Calculated properties

At the HSE12 level, Ba<sub>2</sub>PbO<sub>4</sub> [Pbam, orthorhombic] shows a lowest zone-center optical phonon frequency (negative if imaginary) of 57.05 cm⁻¹.

According to PET-OMat-S (machine-learned potential), IrNiSi<sub>4</sub> [R-3m, rhombohedral] has a lowest zone-center optical phonon frequency (negative if imaginary) of 86.07 cm⁻¹.

At the DFT-HSE06 level, Cd<sub>3</sub>Zn<sub>2</sub>Se<sub>2</sub>Te<sub>3</sub> [R3m, rhombohedral] ((0001) biaxial strain, ε = -0.75%) shows a lowest zone-center optical phonon frequency (negative if imaginary) of 24.96 cm⁻¹.

At the DFT-r2SCAN level, ordered MgSe<sub>0.5</sub>Te<sub>0.5</sub> [P3m1, trigonal] ([0001], [1-100] shear strain component = +6.75%) shows a lowest zone-center optical phonon frequency (negative if imaginary) of 50.37 cm⁻¹, an average κ<sub>L</sub> at 300 K of 12.04 W/m·K, a phonon thermal conductivity κ<sub>ph</sub> in the plane normal to c at 300 K of 12.93 W/m·K, a κ<sub>L</sub> along the c axis at 300 K of 10.25 W/m·K and an average κ<sub>L</sub> at 300 K (isotopically pure) of 12.74 W/m·K.

According to DFT-r2SCAN, SnO<sub>2</sub> [Pbca, orthorhombic] ((001) biaxial strain, ε = +1.5%) has a lowest zone-center optical phonon frequency (negative if imaginary) of 46.72 cm⁻¹.

At the DFT-PBEsol level, Lu4SnC2Sb [P-6m2] shows a lowest zone-center optical phonon frequency (negative if imaginary) of 40.74 cm⁻¹.

According to PET-MAD-S 1.6 (machine-learned potential), Ti6Ga2C [P4/mmm] (-1% uniaxial strain along [001]) has a lowest zone-center optical phonon frequency (negative if imaginary) of 128.5 cm⁻¹.

At the DFT-PBEsol level, ordered Rb<sub>0.5</sub>K<sub>2.5</sub>P [P3m1, trigonal] (+1.5% biaxial (0001) strain at constant perpendicular cell length) shows a lowest zone-center optical phonon frequency (negative if imaginary) of 48.33 cm⁻¹.

According to DFT-PBEsol, K2AcYSe4 [P2/m] has a lowest zone-center optical phonon frequency (negative if imaginary) of 56.12 cm⁻¹, a mean electronic dielectric constant ε<sub>∞</sub> of 5.395 and a direction-averaged n(0) of 2.323.

At the SevenNet-0 (machine-learned potential) level, YRu<sub>2</sub>P<sub>2</sub> [I4/mmm, tetragonal] shows a lowest zone-center optical phonon frequency (negative if imaginary) of 32.91 cm⁻¹.

At the DFT-r2SCAN level, Cs<sub>2</sub>NbOCl<sub>5</sub> [I4mm, tetragonal] shows a lowest zone-center optical phonon frequency (negative if imaginary) of 19.91 cm⁻¹, a mean electronic dielectric constant ε<sub>∞</sub> of 2.800, a direction-averaged n(0) of 1.673 and a birefringence (n<sub>e</sub> − n<sub>o</sub>) of -0.064.

According to DFT-r2SCAN, wurtzite GaAs [P6<sub>3</sub>mc, hexagonal] ((11-20) biaxial strain, ε = -1.5%) has a lowest zone-center optical phonon frequency (negative if imaginary) of 57.37 cm⁻¹.